Simulation summary

Compound	Space group	Method	Result
La2C2Se	C2/c	r2SCAN meta-GGA	plasma energy ħω_p 1.85 eV; rms electron group velocity at E$_{F}$ 3.30 ×10⁵ m/s; ρλ 51.7 ×10⁻¹⁶ Ω m²; min. plasma freq. 0.85 eV; Drude plasma energy (maximum over directions) 2.53 eV; ρ × λ (best axis) 31.3 ×10⁻¹⁶ Ω m²
Mg$_{3}$TaRh$_{4}$	R-3m	r2SCAN meta-GGA	Ta 5d partial density of states at the Fermi level per eV per Ta atom 0.37; Rh 4d partial density of states at the Fermi level per eV per Rh atom 0.21
Mg3Ni4Sn2	P-3m1	r2SCAN meta-GGA	ε″ (interband, 3 eV) 15; ε″ (interband, 5 eV) 9.4
HoPaN2Se	I4mm	r2SCAN meta-GGA	EFG tensor eigenvalue V$_{zz}$ for Se -3.46 ×10²¹ V/m²; η$_{Q}$(Se) 0.00
Cs$_{2}$TiPo$_{3}$O$_{12}$	R-3m	r2SCAN meta-GGA	O 2p orbital occupancy per atom 4.9; occupied O 2p band center relative to the valence band maximum -1.93 eV
KAlF4	P4/mmm	r2SCAN meta-GGA	EFG tensor eigenvalue V$_{zz}$ for K 0.71 ×10²¹ V/m²; η$_{Q}$(K) 0.00; K NQCC (absolute value) 1.04 MHz; highest ν$_{NQR}$(K) 0.521 MHz; EFG tensor eigenvalue V$_{zz}$ for Al -2.34 ×10²¹ V/m²; η$_{Q}$(Al) 0.00
Y$_{2}$MgPt$_{4}$Al$_{3}$	P-4m2	r2SCAN meta-GGA	ε″ (interband, 3 eV) 9.0; ε″ (interband, 5 eV) 7.6
SrCoSeO6	C2	r²SCAN+U	spontaneous magnetization 0.11 T